Relaxed structures from a DFT study of interstitial C near the interface of nitrided SiO2 on the polar faces of 4H-SiC

They can include metastable forms and reference structures, such as a clean host or a free molecule. Learned potentials proposed many of the starting structures, and made any amorphous part.

A periodic cell (C84H3N13O62Si122, charge -1, net moment 1 μB), relaxed in r2SCAN:
284
Lattice="11.0972 0 0 -0.4268 11.089 0 -0.4669 -0.38 26.8402" pbc="T T T"
C 3.222 7.223 0.338
C 8.019 0.736 0.552
C 6.382 6.501 0.56
N 5.479 9.677 0.584
C 2.044 2.056 0.72
Si 5.01 7.883 0.656
C 0.232 7.964 0.709
C 10.149 2.957 0.802
N 5.027 1.394 0.931
C 1.231 5.067 0.875
N 8.4 8.807 0.865
N 2.487 10.254 0.941
N 10.566 10.982 0.908
N 7.109 3.627 0.981
N 4.208 4.284 0.952
N 9.261 5.835 1.001
Si 7.116 10.024 1.198
Si 9.753 1.151 1.315
Si 2.131 8.524 1.332
Si 10.073 9.296 1.308
Si 4.181 10.726 1.344
Si 1.607 0.312 1.372
Si 6.691 1.921 1.361
Si 3.78 2.592 1.364
Si 0.784 3.345 1.432
Si 8.788 4.154 1.435
Si 5.844 4.811 1.403
Si 2.984 5.553 1.37
Si 8.046 7.099 1.358
Si -0.142 6.269 1.471
C 4.473 8.036 2.292
C 9.69 1.147 3.22
C 10.111 9.257 3.222
C 7.111 10.028 3.167
C 1.588 0.382 3.262
C 6.72 1.866 3.253
C 3.718 2.609 3.262
C 0.753 3.345 3.299
C 8.835 4.102 3.306
C 5.855 4.855 3.288
C 2.904 5.6 3.277
C -0.115 6.294 3.326
C 7.974 7.071 3.253
C 1.95 8.505 3.258
C 4.162 10.749 3.253
C 5.019 7.774 3.601
Si 8.822 10.497 3.837
Si 6.274 0.143 3.884
Si 3.304 0.879 3.89
Si 0.31 1.612 3.888
Si 8.412 2.367 3.892
Si 5.435 3.106 3.889
Si 2.462 3.857 3.901
Si 10.55 4.574 3.924
Si 7.553 5.349 3.915
Si 1.595 6.807 3.917
Si 9.688 7.547 3.894
Si 6.735 8.311 3.932
Si 3.688 9.017 3.863
Si 0.707 9.741 3.884
Si 4.586 6.042 4.001
C 6.271 0.145 5.798
C 3.287 0.895 5.795
C 0.298 1.621 5.785
C 8.411 2.365 5.792
C 5.435 3.107 5.792
C 2.444 3.852 5.799
C 10.547 4.581 5.809
C 7.552 5.341 5.81
C 1.59 6.804 5.818
C 9.684 7.546 5.795
C 6.718 8.3 5.832
C 3.667 9.054 5.835
C 0.71 9.754 5.79
C 8.825 10.496 5.758
C 4.571 6.044 5.871
Si 1.579 0.384 6.4
Si 9.687 1.122 6.393
Si 6.704 1.868 6.416
Si 3.725 2.617 6.407
Si 0.734 3.348 6.407
Si 8.83 4.098 6.407
Si 5.853 4.828 6.448
Si 2.866 5.571 6.443
Si -0.128 6.318 6.412
Si 7.982 7.061 6.44
Si 4.972 7.813 6.417
Si 1.998 8.539 6.443
Si 10.107 9.272 6.409
Si 7.127 10.016 6.429
Si 4.126 10.745 6.432
C 1.581 0.379 8.29
C 9.686 1.117 8.282
C 6.704 1.877 8.318
C 3.73 2.619 8.298
C 0.733 3.349 8.298
C 8.825 4.1 8.29
C 5.851 4.829 8.337
C 2.867 5.573 8.323
C -0.14 6.32 8.3
C 7.981 7.052 8.336
C 4.986 7.793 8.328
C 1.99 8.522 8.35
C 10.11 9.271 8.315
C 7.123 10.012 8.327
C 4.137 10.751 8.338
Si -0.121 -0.094 8.937
Si 7.983 0.644 8.944
Si 2.032 2.092 8.892
Si 10.091 2.849 8.871
Si 7.131 3.603 8.949
Si 1.155 5.107 8.903
Si 9.264 5.814 8.944
Si 4.995 1.383 8.95
Si 4.14 4.339 8.958
Si 6.265 6.561 8.954
Si 3.281 7.295 8.968
Si 0.282 8.033 8.963
Si 8.406 8.785 8.951
Si 5.413 9.51 8.958
Si 2.426 10.248 8.963
C 10.082 2.847 10.728
C 7.984 0.647 10.848
C 2.04 2.081 10.761
C 7.136 3.608 10.849
C 1.156 5.117 10.769
C -0.114 -0.086 10.851
C 4.989 1.382 10.852
C 4.142 4.34 10.872
C 9.266 5.81 10.851
C 6.269 6.557 10.857
C 3.274 7.283 10.881
C 0.27 8.028 10.878
C 8.409 8.79 10.851
C 5.409 9.497 10.865
C 2.418 10.243 10.882
Si 0.727 3.345 11.165
Si 9.705 1.155 11.448
Si 7.984 7.058 11.449
Si 1.584 0.407 11.51
Si 6.697 1.885 11.456
Si 3.7 2.612 11.474
Si 8.862 4.074 11.452
Si 5.86 4.833 11.489
Si 2.839 5.552 11.498
Si -0.128 6.287 11.501
Si 4.98 7.764 11.506
Si 1.978 8.508 11.498
Si 10.112 9.292 11.488
Si 7.115 10.011 11.467
Si 4.135 10.739 11.473
C 0.728 3.337 12.893
C 6.68 1.893 13.328
C 7.992 7.068 13.318
C 9.721 1.181 13.353
C 3.682 2.621 13.388
C 8.896 4.06 13.378
C 5.897 4.841 13.409
C 2.819 5.513 13.44
C 4.963 7.732 13.435
C 1.963 8.498 13.388
C 10.108 9.323 13.403
C 7.107 10.018 13.358
C 4.132 10.723 13.368
C 1.586 0.427 13.51
C -0.134 6.263 13.459
Si 0.353 1.849 13.917
Si 8.402 2.368 13.944
Si 2.208 3.747 13.905
Si -0.379 4.393 13.918
Si 7.653 5.34 13.938
Si 3.679 8.994 13.945
Si 6.252 0.167 13.957
Si 3.328 0.897 14.019
Si 5.417 3.135 14.001
Si 9.671 7.593 13.969
Si 6.694 8.273 13.987
Si 8.801 10.563 13.961
Si 4.543 5.971 14.068
Si 1.562 6.744 14.087
Si 0.713 9.755 14.086
C 0.732 3.312 15.215
H 6.708 8.268 15.47
O 3.631 0.973 15.647
O 8.383 2.198 15.588
O 7.931 5.466 15.557
O 3.483 8.954 15.572
O 8.554 10.746 15.601
N 6.299 0.41 15.704
O 4.532 5.68 15.712
N 9.496 7.788 15.684
N 5.372 3.105 15.765
N 0.733 9.438 15.84
N 1.628 6.805 15.867
Si 7.919 0.758 16.209
Si 5.055 1.464 16.3
H 0.718 3.287 16.304
Si 2.13 8.444 16.308
Si 8.97 6.335 16.442
Si 4.998 4.494 16.741
O 10.34 5.454 16.703
Si -0.626 8.781 16.712
Si 0.602 6.258 17.167
O 6.106 5.178 17.719
O 0.029 7.684 17.733
O 7.909 0.865 17.79
O 3.911 3.92 17.846
O 8.204 6.788 17.764
O 2.593 8.416 17.837
O 9.749 9.684 17.845
O 4.906 1.502 17.916
Si 6.855 6.355 18.528
O 1.162 5.64 18.579
O 5.935 7.678 18.71
O 0.269 0.646 18.833
Si 3.994 2.571 18.756
O 2.51 1.973 18.965
Si 10 10.465 19.232
Si 7.61 0.377 19.291
O 6.01 10.338 19.338
Si 2.456 8.837 19.376
O 2.056 10.404 19.387
Si 1.712 0.73 19.575
O 8.99 -0.256 19.802
Si 5.521 8.837 19.767
O 7.41 5.8 19.932
O 10.117 6.198 20.043
Si 0.661 6.348 19.992
O 3.931 8.769 20.024
O 1.421 7.804 20.096
O 7.4 1.724 20.152
O 4.64 2.763 20.213
O -0.383 9.804 20.569
Si 8.796 5.513 20.719
O 8.9 3.887 20.853
O 1.405 0.867 21.172
O 6.226 8.456 21.164
O 1.124 5.577 21.341
Si 7.906 2.701 21.354
Si 5.117 2.554 21.741
Si 0.206 10.672 21.837
O 6.525 3.345 21.929
O 5.436 1.015 22.159
O 8.611 6.161 22.173
O 7.586 10.452 22.165
O 8.669 1.846 22.5
Si 6.629 9.211 22.522
O 3.93 3.032 22.705
O 10.523 0.038 22.781
O 1.27 9.905 22.784
Si 1.299 5.752 22.936
Si 8.971 0.338 23.019
O 2.437 6.876 23.227
O 5.338 9.777 23.304
Si 7.751 6.61 23.445
O 7.411 8.179 23.441
O 1.826 4.346 23.504
O 6.363 5.768 23.52
Si 5.295 0.209 23.566
O -0.037 6.17 23.738
O 3.736 0.178 23.902
Si 3.162 3.606 23.998
Si 2.04 10.317 24.163
O 8.624 0.02 24.579
O 4.234 4.6 24.688
Si 2.927 7.421 24.663
O 6.159 0.887 24.773
Si 5.332 5.773 24.757
O 8.645 6.453 24.752
O 4.541 7.209 24.819
O 2.559 8.966 24.855
O 2.63 2.498 25.039
O 1.515 0.09 25.133
Si 10.155 6.053 25.091
O -0.054 2.116 25.211
O 8.29 2.385 25.339
O 10.048 4.46 25.433
Si 7.615 0.887 25.532
Si 1.423 1.617 25.693
Si 9.758 2.915 25.826
O 2.244 6.541 25.845
O 6.271 5.672 26.063
O -0.372 7.181 26.127
H 0.794 4.693 26.625

A periodic cell (C84H3N13O62Si122), relaxed in r2SCAN:
284
Lattice="11.0972 0 0 -0.4268 11.089 0 -0.4669 -0.38 26.8402" pbc="T T T"
C 8.016 0.772 0.542
C 6.363 6.614 0.544
Si 5.12 8.132 0.467
N 5.529 9.819 0.578
C 2.021 2.041 0.723
C 0.214 7.925 0.702
C 10.118 2.939 0.805
N 4.987 1.415 0.931
C 1.168 5.014 0.924
N 8.383 8.827 0.858
N 2.463 10.222 0.928
N 10.545 10.97 0.897
N 7.056 3.658 0.954
N 4.126 4.298 1.011
N 9.229 5.833 1.001
Si 7.149 10.093 1.203
Si 9.73 1.151 1.312
Si 6.664 1.943 1.343
Si 8.029 7.109 1.348
Si 10.048 9.289 1.284
Si 4.156 10.774 1.319
Si 1.578 0.303 1.365
Si 3.732 2.591 1.39
Si 8.75 4.149 1.424
Si 5.784 4.852 1.375
C 3.183 7.169 1.383
Si 1.953 8.541 1.368
Si 0.734 3.297 1.453
Si -0.185 6.235 1.488
Si 2.84 5.411 1.608
C 4.283 7.757 2.001
C 7.077 10.013 3.148
C 9.65 1.112 3.216
C 6.682 1.851 3.235
C 7.922 7.049 3.238
C 10.082 9.224 3.208
C 4.133 10.691 3.224
C 1.551 0.35 3.26
C 3.677 2.562 3.285
C 0.702 3.293 3.321
C 8.794 4.078 3.295
C 5.812 4.832 3.278
C -0.163 6.268 3.338
C 4.892 7.644 3.329
C 1.906 8.501 3.293
C 2.81 5.459 3.451
Si 6.632 8.273 3.833
Si 8.789 10.462 3.835
Si 6.247 0.126 3.866
Si 3.265 0.832 3.891
Si 0.262 1.569 3.901
Si 8.376 2.34 3.888
Si 5.396 3.077 3.891
Si 10.507 4.537 3.937
Si 7.51 5.319 3.908
Si 9.638 7.523 3.898
Si 3.626 9.004 3.906
Si 0.658 9.726 3.911
Si 2.395 3.752 3.996
Si 4.516 5.962 4.02
Si 1.541 6.761 3.962
C 8.786 10.454 5.75
C 6.236 0.116 5.776
C 3.256 0.839 5.793
C 0.258 1.575 5.793
C 8.376 2.331 5.785
C 5.396 3.073 5.791
C 10.51 4.543 5.818
C 7.513 5.304 5.8
C 1.541 6.766 5.844
C 9.638 7.515 5.793
C 6.639 8.257 5.756
C 3.66 8.983 5.808
C 0.672 9.72 5.804
C 2.396 3.778 5.862
C 4.532 6.008 5.874
Si 1.543 0.346 6.416
Si 9.646 1.082 6.398
Si 6.671 1.837 6.416
Si 3.695 2.563 6.434
Si 0.685 3.299 6.44
Si 8.792 4.064 6.412
Si -0.177 6.281 6.428
Si 7.93 7.029 6.416
Si 4.948 7.753 6.434
Si 10.066 9.236 6.421
Si 7.082 9.972 6.401
Si 4.106 10.707 6.428
Si 5.82 4.789 6.454
Si 2.821 5.52 6.461
Si 1.955 8.493 6.451
C 1.551 0.347 8.295
C 9.651 1.081 8.28
C 6.672 1.839 8.311
C 3.704 2.577 8.311
C 0.693 3.313 8.316
C 8.789 4.067 8.289
C 5.818 4.793 8.336
C 2.834 5.535 8.331
C -0.176 6.288 8.305
C 7.94 7.024 8.315
C 4.955 7.755 8.326
C 1.967 8.492 8.345
C 10.077 9.238 8.316
C 7.088 9.97 8.302
C 4.107 10.707 8.324
Si -0.152 -0.126 8.943
Si 7.95 0.605 8.939
Si 2.001 2.059 8.906
Si 10.054 2.815 8.882
Si 1.12 5.074 8.916
Si 9.227 5.785 8.944
Si 8.372 8.751 8.948
Si 4.967 1.344 8.955
Si 7.099 3.567 8.952
Si 4.111 4.303 8.97
Si 6.237 6.525 8.958
Si 3.25 7.257 8.977
Si 0.252 8.002 8.967
Si 5.385 9.473 8.958
Si 2.396 10.217 8.97
C 10.054 2.817 10.732
C -0.139 -0.114 10.849
C 7.957 0.614 10.839
C 4.965 1.35 10.849
C 2.016 2.053 10.767
C 7.11 3.578 10.845
C 1.132 5.09 10.775
C 9.239 5.784 10.849
C 8.382 8.761 10.844
C 4.118 4.311 10.878
C 6.245 6.528 10.854
C 3.249 7.254 10.883
C 0.247 8.001 10.876
C 5.383 9.468 10.858
C 2.394 10.214 10.88
Si 0.701 3.317 11.172
Si 9.679 1.125 11.448
Si 1.561 0.38 11.516
Si 6.672 1.854 11.455
Si 3.677 2.584 11.482
Si 8.836 4.047 11.453
Si 5.839 4.805 11.496
Si 2.816 5.524 11.512
Si -0.152 6.26 11.508
Si 7.96 7.031 11.454
Si 4.957 7.736 11.508
Si 1.954 8.481 11.503
Si 10.087 9.264 11.487
Si 7.089 9.982 11.467
Si 4.112 10.712 11.476
C 0.711 3.314 12.896
C 9.701 1.155 13.345
C 6.661 1.871 13.323
C 7.976 7.045 13.321
C 3.666 2.6 13.391
C 8.88 4.036 13.37
C 5.886 4.821 13.411
C 4.945 7.713 13.43
C 1.944 8.477 13.386
C 10.087 9.299 13.396
C 7.085 9.995 13.354
C 4.113 10.703 13.365
C 1.568 0.406 13.507
C 2.804 5.491 13.454
C -0.148 6.24 13.465
Si 0.333 1.824 13.918
Si 8.384 2.345 13.935
Si 2.189 3.722 13.913
Si -0.396 4.369 13.921
Si 7.648 5.317 13.947
Si 3.662 8.977 13.939
Si 6.232 0.148 13.96
Si 3.312 0.877 14.025
Si 5.404 3.119 14.005
Si 9.657 7.57 13.972
Si 6.676 8.252 13.99
Si 8.78 10.539 13.954
Si 4.536 5.956 14.073
Si 1.551 6.729 14.104
Si 0.691 9.737 14.081
C 0.708 3.283 15.218
H 6.69 8.246 15.471
O 3.623 0.966 15.65
O 8.372 2.18 15.574
O 7.968 5.43 15.561
O 3.471 8.959 15.562
O 8.535 10.722 15.59
N 6.282 0.4 15.704
O 4.565 5.691 15.717
N 9.501 7.759 15.684
N 5.371 3.103 15.767
N 0.709 9.439 15.83
N 1.638 6.816 15.882
Si 7.907 0.742 16.198
Si 5.045 1.462 16.306
H 0.692 3.258 16.306
Si 2.117 8.468 16.308
Si 9.004 6.301 16.451
Si 5.029 4.506 16.749
O 10.385 5.443 16.739
Si 10.457 8.771 16.711
Si 0.633 6.272 17.203
O 6.141 5.175 17.741
O 0.037 7.699 17.741
O 7.914 0.862 17.773
O 3.924 3.954 17.839
O 8.249 6.762 17.772
O 2.576 8.516 17.833
O 9.708 9.667 17.835
O 4.895 1.519 17.922
O 1.243 5.699 18.616
Si 6.907 6.345 18.554
O 0.326 0.611 18.729
O 6 7.68 18.722
Si 3.995 2.609 18.751
O 2.501 2.04 18.951
Si 10.021 10.481 19.191
Si 7.649 0.416 19.29
Si 2.497 8.916 19.379
O 6.076 10.352 19.366
Si 1.717 0.782 19.545
O 2.135 10.49 19.46
O 9.05 -0.164 19.805
Si 5.573 8.847 19.765
O 7.496 5.812 19.958
Si 0.757 6.414 20.034
O 3.98 8.796 19.991
O 7.457 1.796 20.104
O 10.225 6.208 20.078
O 1.465 7.891 20.103
O 4.635 2.818 20.209
O -0.365 9.833 20.534
Si 8.89 5.552 20.748
O 9.002 3.926 20.909
O 1.315 0.963 21.119
O 6.227 8.441 21.178
Si 7.966 2.743 21.329
O 1.287 5.728 21.412
Si 5.198 2.631 21.704
O 6.591 3.44 21.848
Si 0.195 10.729 21.788
O 5.603 1.101 22.091
O 8.744 6.272 22.177
O 7.642 10.383 22.158
O 8.659 1.827 22.479
Si 6.627 9.19 22.534
O 1.32 10.005 22.7
O 10.537 0.037 22.791
O 4.066 3.082 22.751
Si 8.978 0.323 22.995
Si 1.364 5.803 23.022
O 5.361 9.866 23.285
Si 5.349 0.319 23.486
O 1.966 4.403 23.515
Si 7.88 6.618 23.475
O 7.34 8.131 23.482
O 6.7 5.515 23.605
O 2.267 6.99 23.618
O 3.762 0.437 23.678
O -0.059 6.029 23.725
O 4.785 7.124 23.835
Si 3.278 3.647 24.032
Si 2.153 10.49 24.004
Si 3.411 7.712 24.467
O 8.61 0.024 24.562
Si 5.447 5.809 24.572
O 2.932 9.227 24.599
O 6.151 0.942 24.769
O 4.336 4.647 24.752
O 8.768 6.627 24.809
O 1.633 0.149 25.079
O 2.683 2.575 25.093
Si 10.212 6.037 25.106
O -0.019 2.147 25.218
O 8.304 2.394 25.326
Si 7.614 0.907 25.506
O 10.008 4.469 25.491
Si 1.47 1.655 25.68
Si 9.767 2.908 25.829
O 6.211 6.016 25.995
O 3.746 7.375 26.019
O -0.136 7.088 26.137
H 0.823 4.656 26.68

A periodic cell (C84H3N13O62Si122), relaxed in r2SCAN:
284
Lattice="11.0972 0 0 -0.4268 11.089 0 -0.4669 -0.38 26.8402" pbc="T T T"
C 8.013 0.696 0.567
C 2.051 2.073 0.727
C 0.183 7.957 0.682
C 10.161 2.945 0.819
C 6.363 6.529 0.8
C 1.275 5.06 0.872
C 3.538 7.073 0.89
N 8.397 8.788 0.913
N 5.423 9.54 0.937
N 10.573 10.981 0.925
N 5.059 1.353 0.952
N 7.148 3.598 0.99
N 4.275 4.183 0.994
N 9.289 5.818 1.024
N 2.492 10.359 0.971
Si 2.005 8.666 1.195
Si 9.757 1.139 1.331
Si 10.062 9.3 1.329
Si 7.129 10 1.292
Si 1.599 0.367 1.4
Si 6.723 1.896 1.379
Si 3.804 2.535 1.391
Si 0.797 3.341 1.443
Si 5.895 4.756 1.449
Si 3.047 5.386 1.44
Si 8.089 7.072 1.423
Si 4.177 10.765 1.407
Si 8.819 4.136 1.459
Si -0.112 6.255 1.473
Si 5.098 7.854 1.47
C 9.713 1.139 3.236
C 2.032 8.511 3.173
C 10.155 9.245 3.233
C 7.166 10.03 3.221
C 1.603 0.389 3.281
C 6.745 1.856 3.268
C 3.744 2.574 3.287
C 0.779 3.335 3.31
C 8.868 4.09 3.323
C 5.897 4.826 3.318
C 2.934 5.538 3.307
C -0.078 6.29 3.322
C 8.018 7.056 3.301
C 5.064 7.782 3.323
C 4.177 10.733 3.287
Si 6.311 0.139 3.91
Si 3.316 0.863 3.924
Si 0.326 1.61 3.91
Si 8.44 2.356 3.914
Si 5.458 3.086 3.919
Si 2.487 3.818 3.938
Si 10.585 4.566 3.938
Si 7.594 5.329 3.944
Si 4.625 6.053 3.942
Si 1.642 6.793 3.88
Si 9.73 7.538 3.919
Si 6.758 8.303 3.925
Si 3.736 9.008 3.889
Si 0.76 9.736 3.873
Si 8.871 10.493 3.873
C 6.305 0.137 5.809
C 3.317 0.871 5.814
C 0.326 1.61 5.799
C 8.44 2.352 5.805
C 5.46 3.092 5.808
C 2.475 3.831 5.819
C 10.58 4.572 5.816
C 7.587 5.326 5.824
C 4.612 6.057 5.822
C 1.624 6.795 5.789
C 9.721 7.537 5.806
C 6.738 8.286 5.817
C 3.734 9.005 5.796
C 0.759 9.734 5.78
C 8.867 10.483 5.778
Si 1.607 0.368 6.413
Si 9.717 1.112 6.415
Si 6.734 1.86 6.437
Si 3.755 2.598 6.431
Si 0.762 3.336 6.426
Si 8.863 4.086 6.423
Si 5.882 4.821 6.443
Si 2.903 5.564 6.427
Si -0.091 6.307 6.416
Si 8.015 7.049 6.444
Si 5.024 7.784 6.436
Si 2.035 8.512 6.433
Si 10.149 9.258 6.423
Si 7.161 10.003 6.436
Si 4.167 10.728 6.434
C 1.605 0.365 8.295
C 9.712 1.106 8.294
C 6.729 1.864 8.326
C 3.755 2.603 8.309
C 0.758 3.337 8.306
C 8.851 4.09 8.296
C 5.872 4.821 8.329
C 2.898 5.564 8.307
C -0.107 6.31 8.296
C 8.007 7.044 8.333
C 5.015 7.779 8.327
C 2.026 8.511 8.334
C 10.143 9.261 8.319
C 7.151 9.998 8.326
C 4.162 10.727 8.33
Si 2.054 2.079 8.904
Si 10.115 2.839 8.885
Si 1.185 5.096 8.904
Si 9.293 5.805 8.947
Si -0.096 -0.105 8.95
Si 8.008 0.632 8.955
Si 5.018 1.367 8.957
Si 7.154 3.594 8.954
Si 4.164 4.328 8.961
Si 6.293 6.548 8.96
Si 3.308 7.281 8.97
Si 0.314 8.023 8.964
Si 8.435 8.774 8.956
Si 5.441 9.496 8.965
Si 2.45 10.235 8.969
C 10.101 2.838 10.735
C 2.058 2.069 10.766
C 7.154 3.599 10.848
C 1.179 5.107 10.766
C 9.287 5.802 10.848
C 8.43 8.781 10.849
C -0.094 -0.095 10.856
C 8.004 0.636 10.851
C 5.007 1.367 10.852
C 4.16 4.329 10.869
C 6.288 6.547 10.854
C 3.293 7.273 10.878
C 0.294 8.019 10.873
C 5.429 9.486 10.865
C 2.437 10.231 10.881
Si 0.747 3.336 11.171
Si 8.002 7.049 11.449
Si 1.603 0.396 11.52
Si 9.724 1.146 11.456
Si 6.715 1.875 11.459
Si 3.717 2.601 11.478
Si 8.88 4.067 11.457
Si 5.876 4.823 11.49
Si 2.857 5.542 11.501
Si -0.108 6.278 11.502
Si 4.998 7.754 11.51
Si 1.997 8.498 11.503
Si 10.132 9.282 11.491
Si 7.134 10.001 11.472
Si 4.153 10.727 11.481
C 0.742 3.33 12.896
C 6.694 1.886 13.327
C 8.002 7.058 13.311
C 9.736 1.174 13.355
C 3.696 2.612 13.387
C 8.908 4.055 13.38
C 5.905 4.832 13.402
C 2.83 5.506 13.436
C 4.974 7.726 13.434
C 1.973 8.489 13.389
C 10.118 9.313 13.4
C 7.12 10.01 13.358
C 4.143 10.712 13.372
C 1.599 0.418 13.514
C -0.123 6.255 13.454
Si 0.368 1.842 13.922
Si 8.415 2.362 13.945
Si 2.222 3.74 13.908
Si -0.366 4.387 13.923
Si 7.657 5.332 13.934
Si 6.263 0.16 13.959
Si 3.341 0.889 14.026
Si 5.429 3.129 14.002
Si 9.678 7.583 13.965
Si 6.706 8.265 13.988
Si 3.687 8.984 13.954
Si 8.812 10.556 13.962
Si 4.553 5.965 14.063
Si 1.571 6.735 14.087
Si 0.719 9.746 14.089
C 0.747 3.307 15.218
H 6.717 8.259 15.469
O 8.395 2.194 15.586
O 7.902 5.463 15.554
O 3.475 8.94 15.579
O 8.562 10.742 15.599
N 6.306 0.408 15.701
O 3.644 0.97 15.652
O 4.535 5.678 15.702
N 9.479 7.78 15.672
N 5.382 3.105 15.763
N 0.72 9.428 15.84
N 1.619 6.794 15.864
Si 7.925 0.755 16.206
Si 5.067 1.466 16.305
H 0.735 3.281 16.308
Si 2.117 8.433 16.314
Si 8.942 6.333 16.436
Si 4.995 4.495 16.736
O 10.313 5.447 16.673
Si 10.448 8.772 16.705
Si 0.574 6.246 17.148
O 6.09 5.184 17.721
O 0.007 7.673 17.721
O 7.896 0.865 17.783
O 3.895 3.925 17.827
O 8.182 6.788 17.76
O 2.564 8.406 17.845
O 9.689 9.649 17.834
O 4.923 1.522 17.923
Si 6.827 6.37 18.526
O 1.096 5.615 18.567
O 0.236 0.622 18.736
Si 3.968 2.576 18.737
O 5.907 7.695 18.699
O 2.487 1.951 18.866
Si 9.953 10.471 19.194
Si 7.573 0.39 19.283
O 5.976 10.349 19.344
Si 2.41 8.825 19.384
O 2.006 10.395 19.395
Si 1.667 0.735 19.495
O 8.96 -0.227 19.797
Si 5.48 8.845 19.762
O 7.36 5.821 19.94
Si 0.589 6.335 19.967
O 3.89 8.771 20.026
O 7.358 1.747 20.129
O 10.042 6.25 20.055
O 1.379 7.775 20.096
O 4.537 2.781 20.227
O -0.424 9.838 20.539
Si 8.739 5.532 20.734
O 8.884 3.904 20.845
O 1.317 0.954 21.076
O 6.172 8.456 21.165
Si 7.865 2.729 21.324
O 1.008 5.484 21.288
Si 5.09 2.636 21.736
Si 0.15 10.76 21.768
O 6.497 3.434 21.858
O 5.456 1.11 22.169
O 8.512 6.139 22.207
O 7.579 10.404 22.175
O 8.567 1.85 22.497
Si 6.566 9.203 22.526
O 10.486 0.111 22.744
O 1.253 10.041 22.701
O 3.965 3.145 22.762
Si 1.202 5.761 22.86
Si 8.927 0.349 22.995
O 2.233 7.012 22.983
O 5.285 9.842 23.275
Si 5.281 0.281 23.549
O 1.857 4.459 23.529
Si 7.672 6.583 23.495
O 7.265 8.137 23.477
O 6.348 5.675 23.701
O -0.12 6.14 23.709
O 3.714 0.323 23.859
Si 3.163 3.683 24.046
Si 2.023 10.447 24.067
Si 2.839 7.546 24.361
O 4.404 7.229 24.472
O 8.609 0.026 24.568
O 2.57 9.076 24.676
O 6.139 0.889 24.804
Si 5.215 5.871 24.832
O 8.598 6.473 24.792
O 4.191 4.628 24.863
O 1.506 0.135 25.114
O 2.592 2.56 25.052
Si 10.105 6.05 25.079
O -0.07 2.136 25.224
O 8.274 2.378 25.376
Si 7.605 0.875 25.533
O 10.02 4.468 25.47
O 2.085 6.675 25.573
Si 1.413 1.649 25.693
Si 9.742 2.916 25.842
O -0.42 7.187 26.12
O 6.006 6.083 26.215
H 0.838 4.662 26.621
C 2.39 7.31 26.712
